Simulation summary

According to r²SCAN, a Ga atom (bonded to 4 O and 1 H; to 4 O without the defect; 1.75 Å from the defect) at interstitial H (charge -1; as H on metal; nearest metals Ga at 1.7 Å, Ga at 1.8 Å, Ga at 2.6 Å, Ga at 3.2 Å and Ga at 3.4 Å) in amorphous Ga2O3 (a-Ga2O3) (remark: such values missed their lab check; a learned potential made the glass; usually not the lowest form at this charge) has a ⁷¹Ga quadrupolar coupling constant C_Q of 14.2 MHz and an electric field gradient asymmetry parameter of 0.27. At the HSE06 on r2SCAN geometries level, a Ga atom (bonded to 5 O at 1.84 to 2.07 Å) in low-density non-crystalline InGaZnO4 (mass density 4.75 g/cm³) (sample 5, generated by quenching, no defect introduced) (remark: such values missed their lab check; a learned potential made the glass) shows a ⁷¹Ga quadrupolar coupling constant C_Q of -10.3 MHz.